DFT results

## CsCl-type RuAl bicrystal with Sn-for-Ru substitution at its Σ5 (310)[001] symmetric tilt boundary, 1.18 solute atoms per nm²
DFT (PBEsol) results
remark: not checked against measurements
segregation energy from the same sort of site in bulk RuAl (negative if bound) at the most stable site: -0.97 eV